First-principles data

CuAgGa₂S₂Se₂ (P1) (lattice parameters set to CuAgIn₂S₂Se₂ values) was studied in MACE-MPA-0 (machine-learned potential), where its lowest optical phonon at the zone centre (negative if imaginary) equals 46.49 cm⁻¹.